diamond cubic Si (Fd-3m), In on Si's site, charge -1 | HSE06 (partly with r2SCAN force constants) + T-matrix (remark: not checked against measurements) | lowest resonant phonon-scattering frequency (sharp or broad, from the scattering phase shifts) 2.4 THz
wurtzite GaN, Mg replacing Ga (MgGa), net charge -1 e | HSE06 (partly with r2SCAN force constants) + T-matrix (remark: not checked against measurements; the defect's scattering is probably a little low; a charged defect's resonance can depend on the cell's size) | lowest resonant phonon-scattering frequency (sharp or broad, from the scattering phase shifts) 7.6 THz
C (Fd-3m), interstitial Co, charge -1 | PBEsol (partly with r2SCAN force constants) + T-matrix (remark: not checked against measurements; from a small supercell, whose images affect the defect strongly) | lowest resonant phonon-scattering frequency (sharp or broad, from the scattering phase shifts) 5.8 THz
wurtzite ZnO (P63mc), As on Zn's site, charge +3 | r2SCAN + T-matrix (remark: not checked against measurements; the defect's scattering is probably a little low; a charged defect's resonance can depend on the cell's size) | lowest resonant phonon-scattering frequency (sharp or broad, from the scattering phase shifts) 2.3 THz